Calculated properties

LuCuSb2 (P4/nmm) was studied in r2SCAN, where its N(EF) equals 0.28 per eV per atom.

Within r2SCAN, Sc5Ni4Ge4Si2 (Immm) is found to have a N(EF) of 0.32 per eV per atom.

Within r2SCAN, Y2Ni2Ga (Cmmm) is found to have a N(EF) of 0.54 per eV per atom.

NiSeS (P3m1) was studied in r²SCAN+rVV10, where its N(EF) equals 0.42 per eV per atom.